r2SCAN+rVV10 with HSE06 band edges predicts that PbTi₃O₇ (001) on a RuSb₂ (010) substrate has a valence offset (film less substrate) of -1.82 eV and a conduction offset (film less substrate) of 0.943 eV.
r2SCAN+rVV10 with HSE06 band edges gives tetragonal GeO₂ (100) on a monoclinic Ga₂O₃ (100) substrate, lattice match 2 a valence offset (film less substrate) of -0.216 eV and a conduction offset (film less substrate) of -0.634 eV.
r2SCAN+rVV10 with HSE06 band edges predicts that Se (101̄0) on a Nb₂O₅ (001) substrate has a valence offset (film less substrate) of 3.16 eV and a conduction offset (film less substrate) of 0.629 eV.
r2SCAN+rVV10 with HSE06 band edges predicts that ZnSnSb₂ (110) on an InSb (110) substrate has a valence offset (film less substrate) of 0.0635 eV and a conduction offset (film less substrate) of 0.337 eV.
r2SCAN+rVV10 with HSE06 band edges predicts that CsO (011) on a Nd₂O₂S (011̄1) substrate (remark: 4f levels left out) has a valence offset (film less substrate) of 2.91 eV and a conduction offset (film less substrate) of 2.25 eV.
r2SCAN+rVV10 with HSE06 band edges predicts that InGaP₂ (100) [zincblende (110)] on a CuGaSe₂ (110) substrate has a valence offset (film less substrate) of -0.0477 eV and a conduction offset (film less substrate) of 0.369 eV.
r2SCAN+rVV10 with HSE06 band edges gives R-3m RbSmSe2(10-14) on F-43m AlP(110) (remark: 4f levels left out) a valence offset (film less substrate) of -0.00582 eV and a conduction offset (film less substrate) of 0.241 eV.
r2SCAN+rVV10 with HSE06 band edges predicts that Cu₃NbSe₄ (110) on a CuInSe₂ (110) substrate has a valence offset (film less substrate) of 0.0539 eV and a conduction offset (film less substrate) of 1.46 eV.